Crystal & Symmetry & Case & Theory & Result & experiment \\
\hline
ordered Zr$_{0.5}$Hf$_{0.5}$O$_{2}$ & No. 119 & cell parameters taken from ZrTiO$_{4}$ & PBE+U & computed bandgap energy 4.04 eV & - \\
Nb2CSi & R-3m & at 10 GPa & r2SCAN meta-GGA & atomic volume 13.5 Å³ per atom & - \\
Cu$_{2}$Cd & No. 194 & +1% uniaxial strain parallel to [11$\bar{2}$0] & GGA-PBEsol & mean density of states in a window of roughly ±0.4 eV centred on E$_{F}$ 0.353 states/eV per atom; strain-induced change in total energy 0.423 meV/atom; uniaxial stress (tension positive) 1.044 GPa & - \\
ZnTe & F-43m & +2% biaxial strain in the (001) plane & HSE06@PBE & computed E$_{g}$ (direct) 1.719 eV & unstrained ZnTe (F-43m): band gap 2.26 eV (298 K) \\